First-principles data

calcium monosilicide [No. 63], random substitution of calcium by silicon, defect-to-lattice-site ratio 6.2:100, corresponding to 12% of the calcium positions by DFT (PBEsol) (remark: many defects may have changed form on relaxing) -> DOS at E_F 0.37 states/(eV atom)
copper [No. 225], random substitution of copper by indium, c = 25.0/100 per lattice site by LDA on PBEsol geometries (remark: the lattice partly rebuilt itself on relaxing; a cell changed shape, which a film might not allow) -> DOS at E_F 0.31 states/(eV atom)
NiSi [Pnma], randomly placed Zr atoms on Si sites, 6.2 per 100 lattice sites, or 12% of the Si sites by LDA on PBEsol geometries (remark: many defects may have changed form on relaxing; a cell changed shape, which a film might not allow) -> DOS at E_F 0.34 states/(eV atom)
IrAl3 [No. 194], free-standing wire, 0.45 nm across and running along [0001],, 8 atoms per unit cell, composition Al6Ir2 by RPBE on rescaled r2SCAN geometries (remark: partly reconstructed from the ideal cut; run without spin, though it may be magnetic) -> DOS at E_F 0.895 states/(eV atom)
titanium monosilicide [No. 62], free-standing wire, 0.48 nm across and running along [001],, 6 atoms per unit cell, composition Ti3Si3 by PBEsol on rescaled r2SCAN geometries (remark: partly reconstructed from the ideal cut; functionals differ widely on its moments) -> Fermi-level density of states D(E_F) after broadening (E_F lying in the energy gap) 0.727 states/(eV atom)
rhodium [No. 225], random substitution of rhodium by magnesium, c = 5.8/100 per lattice site by DFT (PBEsol) -> DOS at E_F 1.2 states/(eV atom)
tungsten [No. 229], isolated 1.12 nm thick (110) slab, 5-atomic-layer slab, ordered Cl adsorption on the top side at a coverage of 7 × 10¹⁴ atoms/cm² by DFT (r2SCAN) -> density of states at the Fermi energy per conductor atom 0.573 states/(eV atom)
tantalum [No. 229], random substitution of tantalum by silver, c = 6.0/100 per lattice site by DFT (PBEsol) -> DOS at E_F 1.1 states/(eV atom)
rhenium [No. 194], free-standing wire, 1.25 nm across and running along [2-1-10],, 23 atoms per unit cell by PBEsol + non-self-consistent spin-orbit coupling on rescaled r2SCAN geometries -> DOS at E_F 0.921 states/(eV atom)
hafnium disilicide [No. 63], isolated 1.18 nm thick (110) slab, 20 atomic planes, both surfaces truncated at the Si plane 0.38 Å above the next Si plane by RPBE on rescaled r2SCAN geometries -> DOS at E_F 0.302 states/(eV atom)
ditantalum nitride [No. 164], free-standing wire, 1.02 nm across and running along [0001],, 30 atoms per unit cell, composition Ta20N10 by PBEsol on rescaled r2SCAN geometries (remark: functionals differ widely on its moments) -> DOS at E_F 0.863 states/(eV atom)
Al3Ni2 [No. 164], random distribution of interstitial oxygen, 6.0 per 100 lattice sites, begun near sites of Ni, with those atoms pushed between the sites instead by LDA on PBEsol geometries (remark: not fully relaxed) -> DOS at E_F 0.31 states/(eV atom)
TiAl [P4/mmm], free-standing 1.85 nm thick (111) film, indices of the four-atom cell, 8 atomic layers by PBEsol on rescaled r2SCAN geometries (remark: a lower magnetic state may have been missed; functionals differ widely on its moments) -> DOS at E_F 1.01 states/(eV atom)
ditungsten nitride [No. 141], free-standing wire, 0.48 nm across and running along [110],, 9 atoms per unit cell, composition W6N3 by PBEsol on rescaled r2SCAN geometries (remark: partly reconstructed from the ideal cut; functionals differ widely on its moments) -> DOS at E_F 0.387 states/(eV atom)